First-principles data

According to r2SCAN+rVV10//rev-vdW-DF2, the Co(CO)2(NO)* fragmentation step giving Co(CO)(NO)* + CO* on an Co(0001) slab (remark: the same calculation in rev-vdW-DF2 missed its lab check) has an activation barrier from the adsorbed reactant of 0.37 eV.
According to r²SCAN, the point defect F_i in CuAl2 (copper dialuminide) in I4/mcm, tetragonal (energetically preferred site, F with 2 neighboring Al) has a shortest F-Al distance of 1.77 Å and a distance of F from the nearest ideal Al site of 1.35 Å.
At the PBE0-D3(BJ)//ωB97X-D3(BJ) level, the gas-phase reaction e + NiHBr → NiBr + H⁺ + 2e (remark: not checked against measurements) shows a thermochemical threshold energy at 0 K of 15.95 eV.
According to r2SCAN+rVV10, O2 adsorbate on hydroxylated hexagonal wurtzite ZnO(10-10) with surface densities of 3.0 nm⁻² terminal OH, 3.0 nm⁻² bridging OH and 3.0 nm⁻² H2O (not dissociated, surface concentration 0.75E14 cm-2) has a shortest nonbonded distance from adsorbate O to surface Zn of 3.33 Å and a largest change in O-O bond length on adsorption of 0.000 Å.